Simulation summary

[r2SCAN meta-GGA] HfTaC2 in R-3m: density = 13.58 g/cm³, energy above competing phases = -14 meV/atom, cohesive energy = 8.32 eV/atom, states at Fermi level = 0.27 per eV per atom [experiment: Ta0.5Hf0.5C (alloy, rock salt, Fm-3m): density = 13.6 g/cm³ (X-ray diffraction)]
[r²SCAN+U] lanthanum molybdenum oxide LaMoO3 in Pnma: density = 6.98 g/cm³, energy above competing phases = -72 meV/atom
[r2SCAN meta-GGA] SnGe2O6 in Pbcn: density = 6.66 g/cm³, cohesive energy = 4.92 eV/atom
[DFT (PBEsol)] barium silver arsenide BaAg2As2 in I4/mmm: density = 7.41 g/cm³, energy above competing phases = -11 meV/atom, states at Fermi level = 0.43 per eV per atom
[r²SCAN+U] spinel Fe2GeO4: density = 5.50 g/cm³, energy above competing phases = -43 meV/atom [experiment: density = 5.55 g/cm³ (spinel)]
[r2SCAN meta-GGA] calcium cadmium beryllium oxide CaCd2BeO4 in I-42m: density = 5.27 g/cm³, energy above competing phases = 175 meV/atom, cohesive energy = 4.42 eV/atom
[r2SCAN meta-GGA] inverse perovskite Tm3InN: density = 10.16 g/cm³, energy above competing phases = -87 meV/atom, states at Fermi level = 0.37 per eV per atom
[rev-vdW-DF2] GeSiTe3 in R3: density = 4.90 g/cm³, energy above competing phases = 62 meV/atom